Simulation summary

clean Si(001)-2×1, band of the antisymmetric Ge-H stretch of GeH3 bonded to Si (2 modes per cell) at the reacting site after the step GeH4(g) → GeH3* + H* (at the two atoms of one dimer (bare Si and bare Si)), 2.4 nm² cell; PBEsol (remark: not checked against measurements; the product may have lower forms; rough, from few k-points); infrared intensity per cell, sum of the two in-plane polarizations: 220 km/mol
α-cristobalite SiO2(101) with 4.9 single silanols per nm², band of the O-H stretch of OH bonded to Hf (the 2nd highest in wavenumber of 3 such; one mode per cell) at the reacting site before the step Hf-O-H* + HfCl4 → Hf-O-HfCl3* + HCl (earlier: HfCl4 binds at O-H and loses Cl as HCl, then H2O replaces the grafted group's Cl with OH, releasing HCl (three times)), 1.6 nm² cell; rev-vdW-DF2 (remark: not checked against measurements); infrared band strength per cell for out-of-plane polarisation: 0.6 km/mol